First-principles data

Fe2Co3Ni2 in R3m, (11-20)-oriented surface, film thickness 3.7 Å | DFT (r2SCAN) | magnetic moment: 1.92 μ_B/atom
V5MnFe4 in P4/mmm, (110)-oriented surface, film thickness 4.0 Å | DFT (r2SCAN) (remark: doubtful) | magnetic moment: 0.07 μ_B/atom